| Formula | Space group | Method | Remark | Result |
|---|---|---|---|---|
| triclinic Cm2SiO4(CO3) | P-1 | r²SCAN | - | energy above the convex hull 0.0 meV per atom; crystal binding energy relative to isolated atoms 6.58 eV atom⁻¹; ρ_calc 8.03 g/cm³; total magnetic moment 0.00 μB per formula unit; formation energy with SOC -2.951 eV atom⁻¹ |
| orthorhombic SrRhZn2 | Cmcm | r²SCAN | - | ħω_p 4.35 eV; RMS Fermi velocity 5.79 ×10⁵ m/s; ρ0 × λ 16.4 ×10⁻¹⁶ Ω m²; ωp,min 2.71 eV; ħω_p (max) 5.38 eV; ρλ along the most favorable axis 11.6 ×10⁻¹⁶ Ω m² |
| monoclinic Sr2Ru3O8 | C2/m | HSE06 | - | computed smallest direct band-gap energy Eg,dir 1.94 eV |
| monoclinic C4H16N2O8S2Zn | C2/m | r2SCAN+rVV10 | - | energy above the convex hull 139 meV per atom; crystal binding energy relative to isolated atoms 4.01 eV atom⁻¹; ρ_calc 1.93 g/cm³ |
| tetragonal SrCaSn2P2 | P4mm | r2SCAN+rVV10 | metallic, and in good metals electrons carry most of the heat | B/G 1.72; longitudinal sound velocity vL 4.50 km s⁻¹; transverse sound velocity 2.57 km s⁻¹; average sound speed v_avg 2.86 km s⁻¹; Debye temperature 284 K; minimum lattice thermal conductivity 0.60 W/mK |
| orthorhombic Ti12SnSb3 | Pmmm | r²SCAN | - | Ti 3d electron count per atom (filled states) 3.0; occupied Ti 3d band centre relative to EF -1.32 eV; Sn 5s electron count per atom (filled states) 1.3; occupied Sn 5s band centre relative to EF -8.42 eV; Sn 5p electron count per atom (filled states) 3.4; occupied Sn 5p band centre relative to EF -3.06 eV |
| rhombohedral Sr2DyBiO6 | R-3 | r2SCAN shifted to the HSE06 gap | - | ordinary refractive index at 589 nm 2.04; real part of the refractive index for E ∥ c at 589 nm 2.01 |
| Pb3Mn3(TeO6)(PO4)2 | P321 | r2SCAN+U | - | O 2p electron count per atom (filled states) 5.1; oxygen 2p band centre (filled states only, valence band top at zero) -3.74 eV |
| monoclinic C2H3AgN4 | C2/c | r2SCAN+rVV10 | - | average QTAIM atomic volume of Ag 21.4 Å³; average QTAIM atomic volume of C 7.8 Å³; average QTAIM atomic volume of N 11.3 Å³; average QTAIM atomic volume of H 5.9 Å³ |
| Ba2Mg3Bi4 | Cmce | r2SCAN+rVV10 | - | ρλ figure of merit along the worst transport axis 313 ×10⁻¹⁶ Ω m² |
| PdClF3 | P1 | r2SCAN+rVV10 | - | largest on-site spin moment (sphere-integrated) 1.04 Bohr magnetons |
| Y2FeSi2 | Immm | r²SCAN | - | D(EF) 0.46 per eV per atom |
| Hf4C2S | R-3m | r²SCAN | - | ρ_calc 11.7 g/cm³ |
| rhombohedral YMn4Se8 | R-3m | r²SCAN | - | ρλ figure of merit along the worst transport axis 55.4 ×10⁻¹⁶ Ω m²; transport spin polarization Pt 100 % |
| LiMg2AlS4 | Pmn21 | HSE06 | - | computed smallest direct band-gap energy Eg,dir 4.95 eV; computed electronic band gap Eg with SOC included 4.93 eV |
| trigonal RbTlSnF6 | P-31c | r²SCAN | - | mean atomic volume 18.7 Å3/atom |
| orthorhombic LaAu3Al2 | Cmcm | r²SCAN | - | mean atomic volume 20.5 Å3/atom |
| monoclinic Ca2YRuO6 | P21/c | r²SCAN | - | energy above the convex hull 8 meV per atom; crystal binding energy relative to isolated atoms 5.89 eV atom⁻¹; ρ_calc 4.78 g/cm³ |
| monoclinic Ca3ZrSi2O9 | P21/c | r²SCAN | - | bulk modulus B0 114 GPa |
| tetragonal Sr2RhPdN | P4/mmm | r²SCAN | - | modulus of rigidity (G) 35.5 GPa; E-modulus 92.0 GPa; Poisson ratio 0.29; ρ_calc 6.13 g/cm³; bulk modulus 66.7 GPa; Ranganathan–Ostoja-Starzewski anisotropy index 2.6 |
| MoCoGa | I4mm | r²SCAN | - | absorption cross section per particle volume (C_abs/V) for a small sphere immersed in water, 400 to 700 nm 9.0 μm²/μm³; absorption cross section per particle volume (C_abs/V) for a small sphere immersed in water, 700 to 1350 nm 3.2 μm²/μm³ |
| FeVO4-IV | - | r2SCAN+U | - | CBM effective mass 4.00 mₑ |
| hexagonal Y2Pd6As3 | P-62m | r²SCAN | - | modulus of rigidity (G) 35.9 GPa; E-modulus 98.4 GPa; Poisson ratio 0.37; ρ_calc 8.60 g/cm³; bulk modulus 125 GPa; Ranganathan–Ostoja-Starzewski anisotropy index 0.02 |
| orthorhombic SrNi6Zn6 | Immm | r²SCAN | - | L* value 81; color coordinate a* 1; CIELAB b* (+ yellow, − blue) 8; chroma C* 8 |